Calculated properties

According to r2SCAN, the 24 Zn atoms in reduced-density amorphous InGaZnO4 (ρ = 5.24 g cm⁻³) (quenched, defect-free, sample ID 3) (remark: not checked against measurements; a learned potential made the glass) has an rms deviation of per-atom initial-state Zn 1s shifts from their mean of 0.36 eV, a minimum initial-state ΔBE(Zn 1s) referenced to the average BE of -0.87 eV and a ΔBE_max(Zn 1s) (initial-state approximation, referenced to the site average) of 0.80 eV.

At the r2SCAN+rVV10 level, MoCl5 adsorbed on silanol-terminated α-cristobalite SiO2(101), 4.9 single (non-geminal) silanols per nm² (coverage 0.61 × 10¹⁴ cm⁻², molecular state) shows a length of the shortest adsorbate-to-surface Mo-O bond of 2.28 Å, a shortest O-H···Cl hydrogen bond length, from surface H to acceptor Cl of 2.46 Å and a largest change in Mo–Cl bond distance upon adsorption of -0.087 Å.

According to r2SCAN, antipolar orthorhombic (Pbca) HfO2 with Mo on 6.25% of the cation sites and charge-compensating vacancies on 3.12% of the cation sites (cell and ions relaxed to zero stress, single Hf29Mo2O64 SQS cell) (remark: not checked against measurements) has a shortest axis of the pseudocubic unit cell of 4.989 Å, an intermediate-length cell edge in the pseudocubic setting of 5.056 Å and a long-axis lattice parameter of the pseudocubic cell of 5.218 Å.

At the PBEsol level, Y11Ni4In9 in Cmmm (DFT-r2SCAN optimised structure, c_0 < a_0 < b_0) shows an a-axis ρ₀λ figure of merit in the constant-mean-free-path approximation of 44.7 ×10⁻¹⁶ Ω m², a (ρ₀λ)_b, constant mean free path of 53.6 ×10⁻¹⁶ Ω m², a ρ₀λ product along c (constant mean free path approximation) of 15.2 ×10⁻¹⁶ Ω m² and a resistivity times electron mean free path (same λ for all states, from the directional mean of the conductivity) of 28.1 ×10⁻¹⁶ Ω m².

According to r2SCAN+rVV10, the reaction Zr-O + HF → Zr-F + H-O of one molecule with one Zr-O bond in amorphous Zr2Al2O7 (at one 2.03 Å bond picked for a low transition state, with the attacked Zr bonded to 7 O, and the leaving O to 1 Al and 2 Zr at angles of 104° and 129° to the bond) (remark: this method missed its lab check on reaction energies; a learned potential made the glass; other bonds change too; the search is unsure in glasses with a metal; the molecule falls apart with no barrier; the attacked bond doesn't fully break) has an energy of the product minus that of the free molecule plus the empty glass of -0.88 eV.

At the r2SCAN+rVV10//rev-vdW-DF2 level, the reaction CHCHO* → HCO* + CH* on Cu(111) (remark: not checked against measurements) shows a ΔE of reaction with adsorbates at infinite separation of 1.80 eV.

According to r2SCAN + one-dimensional multiphonon theory with HSE06 coupling, Ge on the Si site adjacent to a N vacancy defect in beta-Si3N4 (N site in a shell of 3 Si, mean radius 1.73 Å, charge states +1 and 0 with net moments of 0 μB and 1 μB respectively, the +1 state being metastable) (remark: such values missed their lab check badly, and real capture can be far faster) has a hole-capture cross section of the 0 charge state at 300 K, direct multiphonon process of 1.2e-17 cm².

According to HSE06 on r2SCAN+rVV10 geometries, antipolar orthorhombic (Pbca) HfO2 with Mg on 3.12% of the cation sites and compensating vacancies on 1.56% of the O sites (clamped to the polar phase's (001) plane at +3% biaxial strain, in its own lowest orientation, one quasi-random Hf31MgO63 cell) (remark: not checked against measurements) has a computed VBM–CBM gap (counting any defect levels) of 5.62 eV.

At the r2SCAN on HSE06 geometries level, a Si vacancy adjacent to a H interstitial in diamond cubic Si in Fd-3m (charge 0, spin 1/2, about Cs symmetry, nucleus: Si with 3 Si at 2.34 Å, with the most spin) shows an integrated spin magnetization in the atom's Voronoi volume of 0.510 electrons.

According to transition-state theory on ωB97M(2)//PBE0-D3(BJ), the gas-phase reaction Se(NiPr2)2 → SeH(NiPr2) + iPrN=CMe2 (remark: not checked against measurements) has a log10(k∞/s⁻¹) at 200 °C of -5.6, a log10(k∞/s⁻¹) at 300 °C of -2.3 and a log10(k∞/s⁻¹) at 400 °C of 0.0.

At the HSE06 level, a Mg interstitial in α-GeTe (atoms exchanged with reservoirs of the pure elements) (remark: a lower state may be missing; not checked against measurements) shows a formation energy (E_F = E_g/2) of 0.57 eV, a stable charge state q at midgap E_F of 2 e, an E_f(q = +2, E_F = E_VBM) of -0.16 eV and an E_f(q = 0, E_F = E_VBM) of 1.14 eV.

According to rev-vdW-DF2//r2SCAN+rVV10, the reaction SiCl4 → SiCl3* + Cl* (dissociative adsorption) on bare Ru(0001) (1.01 nm² cell) (remark: r2SCAN+rVV10 missed its lab check on barriers) has a barrier height referenced to the adsorbed state of 0.22 eV, a saddle-point energy relative to the separated reactants of -0.33 eV and an overall reaction barrier, maximum energy rise from any state to a subsequent state of 0.22 eV.

According to HSE06, interstitial F in amorphous In2O3 (at a site where it rests at charge -1 as a fluoride ion, with F bonded to In at 2.24 Å, In at 2.40 Å, In at 2.41 Å, In at 2.58 Å, Fermi level at the conduction band minimum, against ½F2) (remark: a learned potential made the glass; not checked against measurements; one site in one model) has a ΔE_f (charge -1) of -3.30 eV.

At the PBEsol level, wz-AlN with a cation-site Lu concentration of 16.7% ((0001) layer biaxially strained by -1%, one Al40Lu8N48 quasirandom cell, no configurational averaging) (remark: not checked against measurements) shows a cell parameter a of 3.182 Å and a lattice constant c of 5.093 Å.

According to r2SCAN, an O atom (neighbours Ga at 1.84 Å (which has 4 O), Zn at 1.88 Å (3 O), Zn at 1.97 Å (5 O); 2.45 Å from the defect) at interstitial H (charge 0; as H on metal; nearest metals Zn at 1.7 Å, Zn at 1.7 Å, Ga at 2.8 Å, Zn at 2.8 Å and Zn at 3.1 Å) in a-In–Ga–Zn–O with cation ratio In:Ga:Zn = 1:3:6 (remark: a learned potential made the glass; the structure isn't a minimum in HSE06; this form is never the stable one in HSE06) has a contact hyperfine parameter for O-17 of -23.2 MHz, an oxygen-17 principal hyperfine parameter A of smallest magnitude of -2.8 MHz, an intermediate-magnitude principal value of the ¹⁷O hyperfine tensor of -3.2 MHz and a largest-magnitude principal value of the ¹⁷O hyperfine tensor of -63.7 MHz.

According to binary-encounter-Bethe (BEB) theory on Hartree-Fock orbitals with an ωB97M-V threshold, gaseous BH3(SMe2) (name: (dimethyl sulfide)trihydridoboron) (remark: not checked against measurements) has a total electron-impact ionization cross section Q_ion(12 eV) of 0.393 Å², a total electron-impact ionization cross section Q_ion(15 eV) of 1.70 Å², a total electron-impact ionization cross section Q_ion(20 eV) of 4.41 Å², a total electron-impact ionization cross section Q_ion(30 eV) of 8.52 Å², a total electron-impact ionization cross section Q_ion(50 eV) of 11.7 Å² and a total electron-impact ionization cross section Q_ion(70 eV) of 12.2 Å².

At the r2SCAN + Boltzmann transport level, Pd/Si-terminated Fe2P-type Pd2Si(0001) with one adsorbed N atom per cell (cut with its top layer 1.75 Å above the next (Pd/Si) layer, termination variant 1, 145 Å² surface cell) (remark: this method missed its lab check on pure metals) shows a degree of diffuse electron scattering, 1 - p (0 when purely specular) of 0.508, a resistivity increase due to surface scattering times film thickness, per surface, for thick films of 25.32 μΩ cm nm, a per-defect diffuse scattering cross section of 64.8 Å² and a surface-defect resistivity increase times thickness, referred to the clean surface, per 1 nm⁻² of defects of 32.32 μΩ cm nm.

According to HSE06, N-decorated O vacancy near the interface of amorphous Al2O3 on amorphous InGaZnO4 (1.4 Å into the a-Al2O3 from interface 2) (remark: one site in one model; this method missed its lab check) has an isotropic hyperfine coupling constant A_iso of the 14N nucleus with the most spin density, charge state +2 of 33.0 MHz.

According to PBE0-D3(BJ)//ωB97X-D3(BJ), the gas-phase dissociative electron attachment e⁻ + nPr → CH3CH2CH⁻ + H (parent molecule: propyl radical) (remark: not checked against measurements) has a thermochemical reaction threshold ΔE(0 K) of 4.10 eV.

At the rev-vdW-DF2 level, W_5 on clean GaN(10-10) (minimum-energy configuration found, non-reacted with the surface) (remark: the same calculation in r2SCAN+rVV10 missed its lab check; a larger cell may hold a lower, longer shape; rests on an intact structure that is metastable against reacting with the surface) shows an energy gain per atom on clustering of isolated adatoms (positive if clustering is favourable) of 1.30 eV, an energy cost of splitting off one atom as an isolated adatom of 2.12 eV, an E_form per atom (vs. bulk metal) of 2.47 eV, an E_b = (E_slab + n E_atom − E_cluster/slab)/n of 6.26 eV and a reaction energy for dissociation into adsorbed fragments of 3 and 2 atoms of 2.70 eV.

According to ωB97M-V without VV10//ωB97X-D3(BJ), gaseous BClBr (name: bromochloroboron) (remark: not checked against measurements) has a static isotropic electronic polarizability α_iso of 7.83 Å³.

At the LDA level, rutile-structured TiO2 with Ti-site Te substitution (4 in 8 f.u.) (one special quasirandom structure, relaxed to zero stress, P1, a ≤ b in the ideal rutile setting) (remark: not checked against measurements; functionals give different forms of the rutile cell; undoped rutile TiO2 comes out much too soft; includes local shifts around the defects) shows an average a-axis polar displacement of titanium atoms of 0.128 Å, a site-averaged Ti polar displacement δ_b of 0.123 Å and an average c-axis polar displacement of titanium atoms of 0.128 Å.

At the RPBE level, Au on the Ni site in fluorite-type NiSi2 (remark: not checked against measurements) shows a relaxation volume of 15.5 Å³, a strain derivative of the formation energy under tensile biaxial strain in the (001) plane of -78 meV/% and a strain coefficient of the formation energy for uniaxial stress along [100], tension positive of -23 meV/%.

At the r2SCAN-D4//ωB97X-D3(BJ) level, the gas-phase dissociation CoO(OH)2 → Co(OH)2 + O (remark: not checked against measurements) shows a bond dissociation energy at 0 K of 3.47 eV.